| compound | space group | system | theory | remark | result | measured |
|---|---|---|---|---|---|---|
| epsilon-iron monosilicide(001) surface | P2_13, no. 198 | d_slab = 8.9 Å | PBE | doubtful | workfunction 4.56 eV | - |
| In2GaP2As | Cm | - | PBE | - | lattice parameter a 18.14 angstrom; lattice constant b 4.156 angstrom; unit-cell parameter c 8.329 angstrom; density ρ 4.740 g/cm3; average nearest-neighbor distance ⟨d_NN⟩ 2.487 angstrom; conventional-cell β 103.2 deg | - |
| iron trigallide(001) surface | P4_2/mnm, no. 136 | d_slab = 9.7 Å | PBE | doubtful: it includes the strain energy of another functional's geometry | specific surface energy 1.71 J/m2 | - |
| AlGa2InSb4 | Cm, no. 8 | - | PBE | - | volume 31.6 Å^3/atom | - |
| YInTe2Cl2 | Pc | - | PBE+D3(BJ) | doubtful | conduction-band effective mass 1.17 mₑ | - |
| NiMnP | P-62m, no. 189 | neutral manganese vacancy, 27-atom supercell, elemental reference states | PET-OMat-S (machine-learned potential) | - | formation energy 0.77 eV | - |
| AlNbO4 | Pbcn | Sn substituting for Al, 1 in 8 | r2SCAN | - | energy of substitution 5.69 eV | - |
| CuBi(11-20) surface | P6_3/mmc, no. 194 | d_slab = 6.6 Å | PBE | - | average nearest-neighbor distance ⟨d_NN⟩ 2.692 angstrom; film thickness (nucleus to nucleus) 4.412 angstrom; minimum interatomic distance 2.595 angstrom | - |
| AlGa5N3P3 | P3m1, no. 156 | nitrogen-site silicon (next to 3 Al and 1 Ga), 1 of 9 replaced | PBE+D4 | doubtful: it includes the strain energy of another functional's geometry | energy of substitution 2.56 eV | - |
| KNa2Cl3 | Immm | (010) surface, 14.8 Å film | PBE | - | calculated min. direct gap 5.041 eV | - |
| β-gallium nitride(110) surface | - | d_slab = 9.6 Å | PBE | - | electron affinity 4.30 eV | GaN (P63mc): electron affinity 4.1 eV (n-type) |
| Li2Na2B2O5 | P1, no. 1 | - | LDA | doubtful: it includes the strain energy of another functional's geometry | ΔH_f -2.48 eV per atom | - |